amorphous InGaZnO4 with one O atom replaced by N, at an O site originally bonded to Ga at 1.83 Å, Ga at 1.85 Å, Zn at 1.96 Å, Fermi level at the conduction band minimum, against ½N2 and ½O2 / HSE06 (relaxed in HSE06) (remark: a learned potential made the glass; not checked against measurements, and a related check on crystals missed; one site in one model) / defect formation energy E^f[X^q] for q = +1 5.94 eV / defect formation energy E^f[X^q] for q = 0 4.56 eV / defect formation energy E^f[X^q] for q = -1 3.98 eV
CH2C(CH2)NC(CH3)NCCH2 adsorbed on δ-Ni2Si(100) (b < a < c setting) with Ni termination / r2SCAN+rVV10//rev-vdW-DF2 (remark: the same calculation in rev-vdW-DF2 missed its lab check) / formation energy relative to CH4(g), NH3(g) and H2(g) 8.31 eV
amorphous indium gallium oxide (In:Ga = 1:5 in atomic ratio) with interstitial chlorine, at a site where it rests at charge -1 as a chloride ion, with Cl bonded to Ga at 2.51 Å, In at 2.64 Å, Fermi level at the conduction band minimum, against ½Cl2 / DFT-HSE06 (remark: a learned potential made the glass; not checked against measurements; one site in one model) / defect formation energy E^f[X^q] for q = -1 -0.60 eV
BH on the (111) surface of rhodium / rev-vdW-DF2 (remark: this method missed its lab check) / formation energy relative to BH3(g) and H2(g) -1.96 eV
interstitial O in amorphous In-Ga-Zn oxide (In:Ga:Zn = 4:1:1), at a site where it rests at charge 0 as a peroxide ion, with O bonded to In at 2.21 Å, In at 2.24 Å, and O bonded to In at 2.16 Å, In at 2.19 Å, In at 2.36 Å, Fermi level at the conduction band minimum, against ½O2 / HISS (remark: a learned potential made the glass; not checked against measurements, and a related check on crystals missed; one site in one model) / defect formation energy E^f[X^q] for q = 0 0.64 eV / defect formation energy E^f[X^q] for q = -2 -1.40 eV
CCHCHCHO on the (321) surface of molybdenum / rev-vdW-DF2 (remark: this method missed its lab check) / formation energy relative to CH4(g), H2O(g) and H2(g) 2.26 eV
O at an interstitial site in amorphous In-Ga-Zn oxide (In:Ga:Zn = 3:2:1 at. ratio), at a site where it rests at charge 0 as a peroxide ion, with O bonded to In at 2.15 Å, Zn at 2.17 Å, In at 2.55 Å, and O bonded to Ga at 1.88 Å, Zn at 2.19 Å, Fermi level at the conduction band minimum, against ½O2 / DFT-HSE06 (remark: a learned potential made the glass; not checked against measurements, and a related check on crystals missed; one site in one model) / defect formation energy E^f[X^q] for q = 0 0.82 eV / defect formation energy E^f[X^q] for q = -2 -0.80 eV
Ir(CH3CH(CH2)CH3)(CO)3 adsorbed on Al/Ir-terminated IrAl(110) / rev-vdW-DF2 (remark: this method missed its lab check) / E_form using solid Ir and CH4, H2O and H2 gases as references 5.93 eV
Ru(C2H5)F4 on the (0001) surface of ruthenium / rev-vdW-DF2 (remark: this method missed its lab check) / E_form using solid Ru and CH4, HF and H2 gases as references 0.83 eV
an N vacancy near the interface of Si3N4 on the polar faces of Al0.25Ga0.75N, 0.8 Å into the Al0.25Ga0.75N from interface 2, the N face, (000-1), of Al0.25Ga0.75N against Si3N4, at a site bonded to 3 Ga + 1 Si, Fermi level at the VBM of Al0.25Ga0.75N, against N2 molecules / DFT-r2SCAN (remark: one site in one model; not checked against measurements) / E^f (q = +3) 2.01 eV / E^f (q = +2) 2.41 eV / E^f (q = +1) 2.27 eV / E^f (q = 0) 4.49 eV / E^f (q = -1) 6.95 eV / E^f (q = -2) 10.52 eV
atomic C adsorbed on Si-terminated ZrSi2(021) (axes c < a < b) / r2SCAN+rVV10//rev-vdW-DF2 (remark: the same calculation in rev-vdW-DF2 missed its lab check) / formation energy relative to CH4(g) and H2(g) 1.46 eV
Ni(CH3NC(CH3)NCH2) adsorbed on Al/Ni-terminated NiAl(110) / r2SCAN+rVV10//rev-vdW-DF2 (remark: the same calculation in rev-vdW-DF2 missed its lab check) / E_form using solid Ni and CH4, NH3 and H2 gases as references 5.28 eV
Ir(CF3C(O)CC(CF3)O)(CO)2(ads) on Ir(111) / r2SCAN+rVV10//rev-vdW-DF2 (remark: the same calculation in rev-vdW-DF2 missed its lab check) / ΔE_form, energy zero set by solid Ir and CH4, H2O, HF and H2 gases 12.36 eV
SiH3SiH(ads) on NiSi(111) with Ni/Si termination / rev-vdW-DF2 (remark: this method missed its lab check; some starts fell apart, so it may be short-lived) / formation energy relative to SiH4(g) and H2(g) -0.86 eV
cyclo[C(CH3)(SiI)CHCHCHCH] adsorbed on Si-terminated PtSi(011) (axes b < a < c) / optB88-vdW//rev-vdW-DF2 (remark: the same calculation in rev-vdW-DF2 missed its lab check) / formation energy relative to CH4(g), SiH4(g), HI(g) and H2(g) 3.87 eV
RhH adsorbed on Al/Rh-terminated RhAl(110) / r2SCAN+rVV10//rev-vdW-DF2 (remark: the same calculation in rev-vdW-DF2 missed its lab check) / energy of formation from Rh(s) and H2(g) 0.50 eV